- rock salt AlN with Be on 16.7% of the cation sites and Sn on 16.7% of the cation sites, stress-free, one quasi-random Al32Be8Sn8N48 cell: r2SCAN+rVV10 effective coordination number of Al 5.8, mean bond length of Al 2.036 Å, effective coordination number of Sn 5.9, mean bond length of Sn 2.134 Å, effective coordination number of Be 3.0, mean bond length of Be 1.735 Å
- zb-AlN:Li,P with Li on 8.33% and P on 8.33% of cation sites, zero pressure, one Al40Li4P4N48 SQS: r2SCAN+rVV10 effective coordination number of Al 3.8, mean bond length of Al 1.879 Å, effective coordination number of P 3.7, mean bond length of P 1.671 Å, effective coordination number of Li 3.8, mean bond length of Li 1.993 Å
- antipolar orthorhombic (Pbca) Hf0.5Zr0.5O2 with Al on 12.5% of the cation sites and compensating vacancies on 3.12% of the O sites, clamped to the polar phase's (001) plane at -2% biaxial strain, in its own lowest orientation, one quasi-random Hf14Zr14Al4O62 cell: r2SCAN+rVV10 effective coordination number of Al 5.3, mean bond length of Al 1.933 Å, effective coordination number of Hf 6.4, mean bond length of Hf 2.115 Å, effective coordination number of Zr 6.7, mean bond length of Zr 2.141 Å
- zb-AlN:Li,Si with Li on 8.33% and Si on 16.7% of cation sites, zero pressure, one Al36Si8Li4N48 SQS: r2SCAN+rVV10 effective coordination number of Al 3.9, mean bond length of Al 1.880 Å, effective coordination number of Li 3.8, mean bond length of Li 1.996 Å, effective coordination number of Si 3.8, mean bond length of Si 1.763 Å
- layered hexagonal AlN co-doped with 16.7 cat% Mg and 16.7 cat% Ti, held flat, -1% biaxial strain relative to the wurtzite phase's (0001) plane, one Al32Mg8Ti8N48 SQS cell: r2SCAN+rVV10 effective coordination number of Al 3.5, mean bond length of Al 1.820 Å, effective coordination number of Mg 3.9, mean bond length of Mg 1.956 Å, effective coordination number of Ti 3.8, mean bond length of Ti 1.885 Å
- layered hexagonal Al0.75Sc0.25N co-doped with 4.17 cat% Zn and 4.17 cat% Si, held flat, zero pressure, one Al32Sc12Si2Zn2N48 SQS: r2SCAN+rVV10 effective coordination number of Al 4.6, mean bond length of Al 1.964 Å, effective coordination number of Si 4.3, mean bond length of Si 1.839 Å, effective coordination number of Sc 4.9, mean bond length of Sc 2.106 Å
- Al-doped m-Hf0.25Zr0.75O2 (P21/c), 12.5 cat% Al, with 3.12% compensating O vacancies, zero pressure, one Zr21Hf7Al4O62 SQS: r2SCAN+rVV10 effective coordination number of Al 5.4, mean bond length of Al 1.927 Å, effective coordination number of Zr 6.5, mean bond length of Zr 2.128 Å, effective coordination number of Hf 6.4, mean bond length of Hf 2.115 Å
- layered hexagonal AlN (layers constrained to be planar) co-doped with 2.08% Ti on the cation sublattice and 2.08% C on the anion sublattice, zero pressure, one Al47TiCN47 SQS: r2SCAN+rVV10 effective coordination number of Al 4.7, mean bond length of Al 1.947 Å, effective coordination number of Ti 4.8, mean bond length of Ti 1.998 Å, effective coordination number of N 4.7, mean bond length of N 1.948 Å